Simulation summary

Formula & Space group & Case & Functional & Remark & Result \\
\hline
rhombohedral InSbSe2 & R-3m & - & PET-OMAD-S (machine-learned potential) & - & bulk modulus B_0 48 GPa \\
tetragonal Cs2GeBr4ClI & I4mm & - & AM05 & doubtful: it includes the strain energy of another functional's geometry & E_f -1.36 eV per atom \\
hexagonal Pt2Pd7 intermetallic & P-62m & - & EAM (force field) & without LO-TO splitting & highest phonon wavenumber at q = 0 (without LO–TO splitting) 198 cm⁻¹ \\
tetragonal TiMo8 intermetallic & I4/mmm & (110) surface plane, t_film = 13.3 Å & PBEsol & - & surface energy σ 3.09 J m⁻² \\
monoclinic ordered Na0.25Li0.75O & C2/m & - & SevenNet-l3i5 (machine-learned potential) & - & E_f -1.27 eV per atom \\
monoclinic lanthanum(III) tungstate & C2/c & Cd at the La position, 1 out of 4 & revTPSS & doubtful: it includes the strain energy of another functional's geometry & substitution energy E_sub 9.24 eV \\
Sr2PdNiAs4 & Amm2 & (110) surface, 7.8 Å film & vdW-DF3-opt2 & - & vacuum work function 3.89 eV \\
YIn6 intermetallic & - & film, in (100) orientation,, thickness ≈ 10 Å & r2SCAN & doubtful & DOS within ~0.2 eV of E_F 0.494 states/eV per atom \\
tetragonal iridium silicide Ir3Si & I4/mcm & vanadium at the Si position, 1 out of 8 & r2SCAN & - & unit cell dimension a 5.247 Å; cell length c 7.992 Å; doped-site bond distance d_avg, averaged over the 8 nearest neighbours 2.539 Å; ΔV/V (per-atom volumes) 0.272 % \\
rhombohedral strontium gold aluminum germanide SrAuAl4Ge2 & R-3m & neutral Au antisite on the Ge site, 32 atoms per supercell, pure elements as reference & BLYP & doubtful: it includes the strain energy of another functional's geometry & energy of formation -0.02 eV \\
trigonal magnesium yttrium arsenide Mg2YAs2(10-11) surface & P-3m1 & t_film = 13.1 Å & PBEsol & - & DOS within ~0.2 eV of E_F 0.359 states/eV per atom \\
monoclinic antimony trisulfide & P21/m & nanosheet, thickness 1 layer & r2SCAN+rVV10 & - & E_f -0.22 eV per atom \\
orthorhombic yttrium cobalt telluride Y7Co2Te2 & Imm2 & - & MACE-MPA-0 (machine-learned potential) & - & E_f -0.62 eV per atom \\
triclinic In4Al7GeP12 & P1 & distant dopant pair & r2SCANh & doubtful: it includes the strain energy of another functional's geometry & pair interaction energy E_int (negative values indicate attraction) -0.239 eV \\
In3GaSe2S2 & Cm & - & r2SCAN+D3(BJ) & - & unit cell dimension a 11.26 Å; length of lattice vector b 3.915 Å; cell length c 9.566 Å \\
orthorhombic silver tin selenide AgSn2Se3(010) surface & Immm & t_film = 8.6 Å & LDA & - & vacuum work function 4.64 eV \\